Simulation summary

alpha-cristobalite SiO2 (101) surface carrying 4.9 × 10¹⁴ NH2/cm², band of the antisymmetric N-H stretch of weakly hydrogen-bonded NH2 bonded to Si (2 modes per cell) at the reacting site after the step N-H* + HfCl4 → N-HfCl3* + HCl, supercell cross-section 1.6 nm²
functional: rev-vdW-DF2
remark: such values missed their lab check in r2SCAN+rVV10; one of several forms of this termination; the product may have lower forms
harmonic vibrational frequency (intensity-weighted average): 3475 cm^-1

indium zinc oxide (amorphous, 1 In per 2 Zn), O atom (bonded to 1 In and 3 Zn; 2.89 Å from the defect) at an O vacancy holding one H (charge +1; as H on metal; the missing O was bonded to 4 Zn; nearest metals Zn at 1.9 Å, Zn at 1.9 Å, Zn at 2.0 Å, Zn at 2.5 Å and Zn at 3.5 Å)
functional: LAK on r²SCAN geometries
remark: such values missed their lab check; a learned potential made the glass
electric quadrupole coupling constant C_Q of the O-17 nucleus: 1.87 MHz

AlF3 (aluminum fluoride), lattice Al atom given an initial recoil energy, α-AlF3 structure, bonded to 6 F, 176-atom supercell at 0 K, recoil about 3° from [10-10] and 40° from the nearest bond direction, passing 1.1 Å from the F atom 1.4 Å ahead, single trajectory at a 81 eV recoil
functional: r²SCAN molecular dynamics
PKA kinetic energy at t = 408.01 fs: 0.09 eV
PKA kinetic energy at t = 610.06 fs: 0.18 eV

gas-phase insertion reaction of SiF2 with CoCl2 giving Co(SiClF2)Cl
functional: ωB97M-V//ωB97X-D3(BJ)
Eckart tunnelling factor κ at 100 °C for the highest TS: 1
Eckart tunnelling factor κ at 200 °C for the highest TS: 1
Eckart tunnelling factor κ at 300 °C for the highest TS: 1
Eckart tunnelling factor κ at 400 °C for the highest TS: 1

A-lanthanum oxide, interstitial H atom neighboring a La monovacancy, charge state -2, C1 symmetry, close to Cs
functional: r²SCAN
d(H–O) at the defect: 0.967 angstrom
total spin moment m_spin: 0 μB

RhAl (rhodium aluminide) in No. 221, gallium impurity atoms dissolved, element-rich limits at μi = μi(pure element) or where a vacancy formation energy reaches zero, other compounds neglected
functional: PBEsol on r²SCAN geometries
remark: the same calculation in r2SCAN missed its lab check; this route is in doubt
equilibrium activation energy for diffusion by the Rh vacancy mechanism, relative to its most stable site (Rh-rich limit): 9.72 eV
activation energy for Rh-vacancy-mediated diffusion at equilibrium under Al-rich conditions, referenced to the most stable site: 3.91 eV

clean aluminum (111) surface, ordered monolayer of the phosphonic acid C11H25O3P (R-PO(OH)2 → RPO3H* + ½ H2, R = undecyl), 4.15 molecules/nm², 2 per cell
functional: BEEF-vdW on rev-vdW-DF2 geometries
remark: not checked against measurements; a thicker slab binds a little more weakly
grafting energy per molecule from the vapour onto the ungrafted surface (favourable when negative): -2.92 eV

amorphous Ga2O3, Ga atom (bonded to 5 O; 3.57 Å from the defect) at an O vacancy (charge +2; the missing O was bonded to 3 Ga; nearest metals Ga at 1.6 Å, Ga at 2.5 Å, Ga at 2.7 Å, Ga at 3.2 Å and Ga at 3.3 Å)
functional: r²SCAN
remark: not checked against measurements; a learned potential made the glass; without the cell's charged background, about 0.2 eV higher per unit of positive charge; with the core hole its sign may differ
initial-state contribution to the Ga 1s binding energy shift from the average over Ga atoms in the defect-free film: 0.37 eV
initial-state Ga 1s core-level binding energy shift relative to the same atom in the defect-free structure: 0.41 eV

Os (osmium) in No. 194, tensile loading in the [10-10] direction, uniaxial stress state
functional: r²SCAN
remark: past the first instability in r2SCAN
strain perpendicular to both the pulling direction and [-12-10] at 15% axial extension: -3.8 %
strain perpendicular to both the pulling direction and [-12-10] at 17.5% axial extension: -4.8 %
strain perpendicular to both the pulling direction and [-12-10] at 20% axial extension: -5.8 %

dissociation step *Hf(NH)Cl2 → *HfCl2 + *NH on the (100) facet of HfN terminated by both Hf and N
functional: harmonic transition-state theory on optB88-vdW//rev-vdW-DF2
remark: the same calculation in rev-vdW-DF2 missed its lab check on barriers
log10 of the forward rate coefficient in s⁻¹ at 200 °C: -7.3
log10 of the forward rate coefficient in s⁻¹ at 300 °C: -3.7
log10 of the forward rate coefficient in s⁻¹ at 400 °C: -1.2
log₁₀(k_−1/s⁻¹), reverse step, per site with θ = 1 for each reacting adsorbate, T = 300 °C: 7.5

zinc-blende ZnSe in F-43m, Al on Zn's site, charge +1, no free-carrier scattering, 1e20 defects/cm³, 300 K, relaxation-time approximation
functional: r²SCAN + T-matrix and Boltzmann transport
remark: this method missed its lab check on dopants that give free carriers; the defect's scattering is probably a little low
upper cutoff frequency for 50% of the cumulative phonon thermal conductivity: 1.3 THz
MFP below which phonons contribute 50% of the lattice thermal conductivity: 130 nm

clean GaAs(111)B-2×2, neutral Se atom on As's site, 1.66 nm² cell
functional: r²SCAN+rVV10
mean selenium–host bond length at a threefold site in the top atomic layer: 2.48 angstrom
average Se bond length to host neighbours, 5th atomic layer: 2.55 angstrom

Al3Ir in No. 194, suspended 0.46 nm diameter [10-10]-oriented nanowire, modeled as a periodic Al6Ir2 cell of 8 atoms
functional: RPBE on rescaled r²SCAN geometries
remark: this method missed its lab check on elements' work functions; partly reconstructed from the ideal cut
work function Φ: 3.58 eV

Rh at one Ti site 2.2 Å deep in the TiN(100) slab
functional: r²SCAN+rVV10 on rescaled rev-vdW-DF2 geometries
remark: the same calculation in rev-vdW-DF2 missed its lab check on pure metals
substitution energy E_sub (Rh on the Ti site, elemental solid reference states): 5.43 eV
energy of the impurity at this site relative to the same kind of site 4.2 Å deep (negative means more stable here): -0.39 eV

single Ti atom adsorbed at an A-type, square-microfaceted step of Pd(111)
functional: transition-state theory on PBEsol
remark: the same calculation in r2SCAN+rVV10 missed its lab check on barriers; the adatom is metastable, as it's lower once it enters or rearranges the surface; only a scale, as the barrier is under 3 kT
rate constant k(250 °C) per path for terrace hops: 2.6e+11 s⁻¹
rate constant k(400 °C) per path for terrace hops: 4.8e+11 s⁻¹

zinc-blende GaAs in F-43m, B on Ga's site next to Te on As's site, charge +1, atom: As with 1 B at 2.15 Å and 3 Ga at 2.49 to 2.50 Å, 2.1 Å from the defect
functional: r²SCAN
net Bader charge on As in the ground state: -0.52 e
change in As Bader charge relative to the perfect crystal: 0.15 e